crystal; system; functional; remark; result
gas-phase reaction IrF5 + H2 → IrHF4 + HF; -; CCSD(T)//PBE0-D3(BJ); "not checked against measurements; oxidative addition wasn't searched"; activation enthalpy at 298 K (one step, from separated reactants) 3.5 kJ/mol
the gas-phase reaction Si(CH3)3(NHSi(CH3)3) + Si(OH)2(OSiH3)2 → Si(CH3)3(OSi(OH)(OSiH3)2) + Si(CH3)3(NH2); "second reactant: a molecular model of a geminal silanol; surface modeled: silica"; PW6B95-D3(BJ)//ωB97X-D3(BJ); not checked against measurements; activation enthalpy at 298 K (from separated reactants, singlet path) 50.9 kJ/mol
gas-phase reaction (CH3)3CNH2 → CH3C(CH2)CH3 + NH3; -; CCSD(T)//PBE0-D3(BJ); the same calculation in ωB97M-V missed its lab check on main-group barriers; activation enthalpy at 298 K (one step) 291.7 kJ/mol
gas-phase reaction Al(NEt2)3 + H2S → Al(NEt2)2(SH) + HNEt2; -; PBE0-D3(BJ); "not checked against measurements; the reactants first form a complex; the barrier from the reactants' complex may be much higher"; "activation enthalpy at 298 K (one step, from separated reactants) -23.9 kJ/mol; activation entropy at 298 K and 1 bar (one step, from separated reactants) -162 J/(mol K)"
gas-phase reaction Sc(MeCp)3 → Sc(cyclo[C(CH2)CHCHCHCH])(MeCp) + MeCpH; MeCpH: 1-methylcyclopentadiene; ωB97M(2)//PBE0-D3(BJ); "the same calculation in ωB97M-V missed its lab check on main-group barriers; the saddle lies below the separated products; a bond opens before this saddle, over an unknown barrier"; activation enthalpy at 298 K (one step) 180.0 kJ/mol
the gas-phase reaction Si(NMe2)3(NiPr2) → Si(NHiPr)(NMe2)3 + propene; -; ωB97M-V//PBE0-D3(BJ); not checked against measurements; "activation enthalpy at 298 K (one step) 289.9 kJ/mol; Gibbs energy of activation at 298 K and 1 bar (one step) 292 kJ/mol; Gibbs energy of activation at 500 K and 1 bar (one step) 293 kJ/mol; Gibbs energy of activation at 700 K and 1 bar (one step) 294 kJ/mol"
gas-phase reaction Zn(OiPr)2 + H2S → Zn(OiPr)(SH) + iPrOH; -; PBE0-D3(BJ); "not checked against measurements; the reactants first form a complex; the barrier from the reactants' complex may be much higher"; "activation enthalpy at 298 K (one step, from separated reactants) -27.7 kJ/mol; activation entropy at 298 K and 1 bar (one step, from separated reactants) -159 J/(mol K)"
gas-phase reaction Ta(NtBu)(NEt2)3 + SiH4 → Ta(NtBu)H(NEt2)2 + SiH3(NEt2); -; r2SCAN-D4//ωB97M-V; not checked against measurements; activation enthalpy at 298 K (one step, from separated reactants) 54.8 kJ/mol
gas-phase reaction SiH2Cl2 + CH3CH(CH3)OH → SiH2ClOCH(CH3)2 + HCl; -; PW6B95-D3(BJ)//ωB97X-D3(BJ); the same calculation in ωB97M-V missed its lab check on activation energies; activation enthalpy at 298 K (from separated reactants, singlet path) 26.1 kJ/mol
gas-phase reaction MoCl5 + SiH(OSiH3)3 → Mo(Si(OSiH3)3)Cl4 + HCl; "second reactant: a molecular model of a hydride; surface modeled: silica"; r2SCAN-D4//ωB97X-D3(BJ); "not checked against measurements; another of the model's groups binds in the highest saddle, which may lie too low"; activation enthalpy at 298 K (from separated reactants, doublet path) 58.2 kJ/mol
gas-phase reaction HfCl4 + SiF(OH)(OSiH3)2 → Hf(OSiF(OSiH3)2)Cl3 + HCl; "second reactant: a molecular model of a silanol beside a fluoride; surface modeled: silica"; ωB97M-V//ωB97X-D3(BJ); "not checked against measurements; the saddle lies below the separated products; another of the model's groups binds in the highest saddle, which may lie too low"; activation enthalpy at 298 K (from separated reactants, singlet path) -17.1 kJ/mol
gas-phase reaction BMe2(NEt2) → BHMe2 + EtN=CHMe; -; ωB97M-V//PBE0-D3(BJ); not checked against measurements; "activation enthalpy at 298 K (one step) 230.4 kJ/mol; Gibbs energy of activation at 298 K and 1 bar (one step) 232 kJ/mol; Gibbs energy of activation at 500 K and 1 bar (one step) 232 kJ/mol; Gibbs energy of activation at 700 K and 1 bar (one step) 231 kJ/mol"
gas-phase reaction Si(CH3)3(NHSi(CH3)3) + SiH(OSiH3)3 → Si(CH3)3(Si(OSiH3)3) + Si(CH3)3(NH2); "second reactant: a molecular model of a hydride; surface modeled: silica"; PBE0-D3(BJ)//ωB97X-D3(BJ); not checked against measurements; activation enthalpy at 298 K (from separated reactants, singlet path) 200.8 kJ/mol
gas-phase reaction SnH3F → SnH2 + HF; -; CCSD(T)//PBE0-D3(BJ); not checked against measurements; activation enthalpy at 298 K (one step) 213.2 kJ/mol
the gas-phase reaction Ru(C2H5)Cp(CO)2 + Si(NH2)4 → Ru(NHSi(NH2)3)(C2H5)(CO)2 + CpH; "second reactant: a molecular model of an amino group; surface modeled: silicon nitride"; PBE0-D3(BJ)//ωB97X-D3(BJ); "not checked against measurements; the saddle lies below the separated products; another of the model's groups binds in the highest saddle, which may lie too low"; activation enthalpy at 298 K (from separated reactants, singlet path) 79.2 kJ/mol
gas-phase reaction Al(EtCp) → Al(CH3) + cyclo[C(CH2)CHCHCHCH]; -; PBE0-D3(BJ); "the same calculation in ωB97M-V missed its lab check on main-group barriers; the saddle lies below the separated products"; "activation enthalpy at 298 K (one step) 256.7 kJ/mol; activation entropy at 298 K and 1 bar (one step) 5 J/(mol K)"